Computed values

| crystal | symmetry | case | method | remark | highest phonon wavenumber at q = 0 (without LO–TO splitting) [cm⁻¹] |
|---|---|---|---|---|---|
| trigonal I2Sr2Te | No. 164 | biaxial ε_∥ = +2%, (0001) plane | r2SCAN+D3(BJ) | without LO-TO splitting | 147 |
| trigonal HfSn2Te6 | No. 164 | biaxial ε_∥ = +2%, (0001) plane | optB88-vdW | without LO-TO splitting | 161 |
| AlC2Ta3 MAX phase | - | under uniaxial strain of +1.5% in the [0001] direction, other dimensions fixed | DFT-r2SCAN | without LO-TO splitting | 685 |
| tetragonal ordered CuAl0.5Ga0.5Te2 | No. 82 | - | PET-OMat-S (machine-learned potential) | without LO-TO splitting | 292 |
| monoclinic HLiSe | No. 9 | uniaxial [001] strain of +0.8% | PET-OMat-S (machine-learned potential) | without LO-TO splitting | 2296 |
| orthorhombic N3Sc2Zr | No. 71 | - | HSE12s | without LO-TO splitting | 574 |
| trigonal F6LiSrZn | No. 149 | biaxial ε_∥ = +1.5%, (0001) plane | MACE-MPA-0 (machine-learned potential) | without LO-TO splitting | 398 |
| tetragonal CaH6Mg2 | No. 123 | using the SrMg2H6 cell parameters | PBE0 | without LO-TO splitting | 1599 |
| O1-NiO2 | P-3m1 | - | rVV10 | doubtful: it relaxed to a cell whose proportions differ from the given one's by over 8%; without LO-TO splitting | 613 |
| hexagonal FI2Y | No. 194 | biaxial ε_∥ = -1.5%, (11-20) plane | HSE06+D3 | without LO-TO splitting | 302 |
| BAl2N3 | Cmc21 | - | DFT-PBEsol | without LO-TO splitting | 908 |
| orthorhombic AlFeO3 | No. 38 | - | DFT-PBEsol | not the ground state; without LO-TO splitting | 745 |
| tetragonal AlNi2Pd | No. 123 | at 7.5 GPa | DFT-r2SCAN | without LO-TO splitting | 332 |
| ScTaO4 | C2/m | - | DFT-PBEsol | without LO-TO splitting | 860 |
| Rb2AgBi | Cmcm | - | DFT-HSE06 | without LO-TO splitting | 161 |
| tetragonal Ga6HfSc | No. 123 | - | DFT-PBEsol | without LO-TO splitting | 253 |
| hexagonal BaCaOS | No. 186 | - | DFT-PBEsol | without LO-TO splitting | 540 |
| orthorhombic Ca2NiRhZn | No. 44 | at 6 GPa | PET-OMat-S (machine-learned potential) | without LO-TO splitting | 243 |
| tetragonal B2Co2La | No. 139 | biaxial ε_∥ = -3%, (001) plane | BEEF-vdW | without LO-TO splitting | 609 |
| monoclinic AlAsGa2N2 | No. 8 | using the Ga2AlN2P cell parameters | PET-OMAD-S (machine-learned potential) | without LO-TO splitting | 676 |
| rhombohedral Ga2MgSe4 | No. 166 | using the MgAl2Se4 cell parameters | DFT (LDA) | without LO-TO splitting | 327 |
| trigonal AlIn3N6Sc2 | No. 156 | - | PET-OMat-S (machine-learned potential) | without LO-TO splitting | 622 |
| tetragonal Au4Ti | No. 87 | - | DFT-r2SCAN | without LO-TO splitting | 202 |
| AlB2-type B2Zr | - | - | rev-vdW-DF2 | without LO-TO splitting | 772 |